Calculated properties

At the r²SCAN level, the neutral point defect In_Sc (site 2 of 2) in Sc3In3Ga2N8 (C2/m) (48 atoms per supercell) shows an average outward displacement of the defect's nearest neighbors of 0.035 Å and a maximum atomic displacement in the host lattice of 0.178 Å.